[DFT (r2SCAN)] Cu2BiO3 (#14): bulk elastic modulus = 94 GPa
[hybrid DFT (HSE06)] Sc3InN4 (#59), (100) slab, 8.0-Å-thick slab: computed E_g^dir = 0.515 eV
[optB88-vdW] La3Ni8Au (#8): D(E) averaged from about 0.4 eV below to about 0.4 eV above E_F = 0.686 states/eV per atom
[r2SCAN+rVV10] CaTlSCl (#160): elastic modulus C13 = 16.48 GPa, elastic modulus C33 = 37.32 GPa, elastic modulus C44 = 11.37 GPa, ν (Hill average) = 0.282